DFT results

Task: estimate the DD-PBE0 on HSE06 geometries result for F on O's site next to Ta on Hf's site in HfZrO4 in Pc (polar orthorhombic phase, Hf and Zr in alternate (001) planes, charge -1, spin 1/2, on the O site with 2 Hf and 2 Zr at a mean 2.19 Å, about C1 symmetry, nucleus: Ta with 6 O at 1.99 to 2.42 Å and 1 Zr at 2.91 Å, part of the defect and with the most spin) (remark: transition-metal guests' couplings missed their lab check; this charge is never the stable one; the orbital term is left out, and may be large; the isotropic part lacks core polarization).
Answer: anisotropic hf constant b(¹⁸¹Ta) (defined by A∥ = a + 2b) 46.8 MHz

Q: What does PBEsol on HSE06 geometries give for the calcium–tantalum complex (Ca_Hf–Ta_Hf) in monoclinic HfO₂ in P2₁/c, monoclinic (charge 0, spin 1/2, about C1 symmetry, nucleus: Ta with 7 O at 1.87 to 2.24 Å, part of the defect, 3.85 Å from the atom with the most spin) (remark: transition-metal guests' couplings missed their lab check; this charge is never the stable one; the isotropic part lacks core polarization)?
A: The anisotropic hf constant b(¹⁸¹Ta) (defined by A∥ = a + 2b) is 0.09 MHz.